Simulation summary

compound & symmetry & case & functional & remark & density of states within about 0.2 eV of the Fermi level [states/eV per atom] \\
\hline
trigonal BeGeAs$_{2}$(11$\bar{2}$0) slab & P3m1, no. 156 & d$_{slab}$ = 5.7 Å & GGA-PBE & doubtful & 0.141 \\
Si2CGe & P63mc & (11-20) surface, 3.4 Å film & GGA-PBEsol & - & 0.100 \\
hexagonal close-packed Li(0001) slab & - & d$_{slab}$ = 7.6 Å & rSCAN & - & 0.499 \\
TaNb4N5 & I4/m & (001) surface, 6.5 Å film & GGA-PBE & doubtful & 0.647 \\
tetragonal AgSn$_{2}$(110) slab & I4/mmm, no. 139 & d$_{slab}$ = 4.6 Å & GGA-PBEsol & doubtful & 0.352 \\
hexagonal AlB$_{2}$(10$\bar{1}$1) slab & P6/mmm, no. 191 & d$_{slab}$ = 12.2 Å & WC & - & 0.110 \\
tetragonal CuZr$_{2}$(001) slab & - & d$_{slab}$ = 11.0 Å & r²SCAN & - & 1.668 \\
cubic PdSe$_{2}$(010) slab & Pa$\bar{3}$, no. 205 & d$_{slab}$ = 12.7 Å & r²SCAN & - & 0.379 \\
CaAg2P2 & I4/mmm & (100) surface, 4.2 Å film & GGA-PBE & doubtful & 0.287 \\
ZrCuSiAs & P4/nmm & (100) surface, 9.1 Å film & optB88-vdW & - & 0.403 \\
orthorhombic ordered Nb$_{0.5}$Ta$_{0.5}$(100) slab & Cmmm, no. 65 & d$_{slab}$ = 9.8 Å & GGA-PBE & - & 0.893 \\
hR3-CaSi$_{2}$(10$\bar{1}$1) slab & - & d$_{slab}$ = 16.1 Å & WC & - & 0.361 \\
ThCr2Si2-type BaRu$_{2}$As$_{2}$(101) slab & - & d$_{slab}$ = 7.9 Å & GGA-PBE & - & 0.933 \\
PdPtSbSn & P3m1 & (11-20) surface, 8.2 Å film & GGA-PBE & - & 0.564 \\
TaNbN2 & P-6m2 & (11-20) surface, 5.9 Å film & DFT-LDA & - & 0.535 \\
tetragonal Ca$_{2}$Au$_{2}$Pb(100) slab & P4/mbm, no. 127 & d$_{slab}$ = 7.9 Å & r²SCAN & doubtful & 0.531 \\